First-principles data

Crystal	Case	Functional	Remark	Result
HCOOH(ads) → COOH(ads) + H(ads) on Ru(10-15) with 2.2 nm⁻² of preadsorbed trimethylenemethane	1.35 nm² cell, tmm: trimethylenemethane	RPBE//rev-vdW-DF2	not checked against measurements; the layer rearranges into a lower form than its reference; an adsorbed state may be short-lived; the layer has a lower arrangement that the search missed; the search may have missed a lower arrangement of the layer	ΔE_r (each adsorbed species calculated separately) -0.58 eV
reaction AlCpCl* → AlCl* + (Cp)* on Al/Cu-terminated η2-CuAl(001) (axes b < c < a)	-	rev-vdW-DF2	this method puts whole depositions too far uphill	ΔE_r (each adsorbed species calculated separately) -0.30 eV
surface step HI* + Cl* → HCl* + I* on an Ir(111) slab carrying 7.8 preadsorbed Cl atoms per nm²	surface cell area 1.03 nm²	RPBE//rev-vdW-DF2	not checked against measurements; the layer rearranges into a higher form than its reference, and a lower one may exist; the search may have missed a lower arrangement of the layer	ΔE_r (each adsorbed species calculated separately) -1.28 eV
reaction CHCHCCH* + O* → CHCCHC* + OH* on the Rh(100) surface	-	r2SCAN+rVV10//rev-vdW-DF2	not checked against measurements	ΔE_r (each adsorbed species calculated separately) 0.06 eV
reaction HF* → F* + H* on Al/Cu-terminated θ-CuAl2(101)	-	r2SCAN+rVV10//rev-vdW-DF2	not checked against measurements	ΔE_r (each adsorbed species calculated separately) -1.84 eV
reaction HfHCp(NH)Cl* → HfCp(NH)Cl* + H* on Hf/N-terminated HfN(100)	-	RPBE//rev-vdW-DF2	this method puts whole depositions too far uphill	ΔE_r (each adsorbed species calculated separately) 0.47 eV
the reaction CH3OH* → CH3O* + H* on Mo(110) precovered with 1.7 C6H6 per nm²	1.75 nm² cell	RPBE//rev-vdW-DF2	not checked against measurements	ΔE_r (each adsorbed species calculated separately) -1.21 eV
β-phase Si3N4 (10-10) surface functionalized with NH2 at 4.5 groups/nm² and NH at 4.5 groups/nm²	etch step (*N)3Si(NH2) + HCl(g) → (*N)3SiCl + NH3(g) (HCl replacing NH2), 1.32 nm² surface cell	r2SCAN+rVV10	not checked against measurements	reaction energy from separated reactants to separated products -0.29 eV; reaction energy before product desorption (relative to isolated reactants) -0.70 eV; E_des of the gaseous product 0.41 eV
elementary step CH3CH2C* + * → CH3CHC* + H* on Mo5Si3(110) with Si termination	-	optB88-vdW//rev-vdW-DF2	not checked against measurements	ΔE_r (each adsorbed species calculated separately) -0.01 eV
reaction AlI3* + NiCl2* → AlClI3* + NiCl* on the Al-terminated Ni2Al3(10-11) surface	-	RPBE//rev-vdW-DF2	this method puts whole depositions too far uphill; an adsorbate has partly split	ΔE_r (each adsorbed species calculated separately) 0.55 eV
amorphous SiO2 with 4.1 OH per nm²	reaction O-H* + O-SiI3* → (O)2SiI2* + HI (later ligand exchange; following O-H* + SiI4 → O-SiI3* + HI; the grafted Si is bonded to one O of the surface), 1.45 nm² cell	ωB97M-V//r2SCAN+rVV10 with a CCSD(T) cluster correction	not checked against measurements; one patch of a glass that a learned potential made	ΔE to the non-interacting products (reaction energy) 0.29 eV; reaction energy to the adsorbed products, before desorption -0.05 eV; ΔE_des of the gaseous product 0.34 eV
amorphous MgAl2O4	reaction Mg-O + HF → Mg-F + H-O of one molecule with one Mg-O bond, at one 2.01 Å bond picked for a low transition state, with the attacked Mg bonded to 5 O, and the leaving O to 2 Al and 1 Mg at angles of 98° and 151° to the bond	rev-vdW-DF2 on r2SCAN+rVV10 geometries	the same calculation in r2SCAN+rVV10 missed its lab check on reaction energies; a learned potential made the glass; other bonds change too; the search is unsure in glasses with a metal; the attacked bond doesn't fully break	ΔE_rxn (vs. free molecule + empty glass, negative = favourable) -0.89 eV
elementary step AlHF2* + * → AlF2* + H* on NiAl(100) with Al termination	-	rev-vdW-DF2	this method puts whole depositions too far uphill	ΔE_r (each adsorbed species calculated separately) 0.03 eV
ZrSiO4 (amorphous)	reaction Si-O + NH3 → Si-NH2 + H-O of one molecule with one Si-O bond, at a representative 1.64 Å Si–O bond, with the attacked Si coordinated by 4 O, and the leaving O by 1 Si and 2 Zr at 113° and 132° to that bond	rev-vdW-DF2 on r2SCAN+rVV10 geometries	the same calculation in r2SCAN+rVV10 missed its lab check on reaction energies; a learned potential made the glass; other bonds change too; the search is unsure in glasses with a metal	ΔE_rxn (vs. free molecule + empty glass, negative = favourable) 1.16 eV
SiF2I2* → SiF2I* + I* on the Ni/Si-terminated NiSi(010) surface (lattice parameters b < a < c)	-	r2SCAN+rVV10//rev-vdW-DF2	not checked against measurements	ΔE_r (each adsorbed species calculated separately) -1.67 eV
surface reaction SiH2OC(CH3)(CHC(CH3)(O))_ads → acac_ads + SiH2_ads on Pt(111)	acac: acetylacetonate	RPBE//rev-vdW-DF2	not checked against measurements	ΔE_r (each adsorbed species calculated separately) 0.37 eV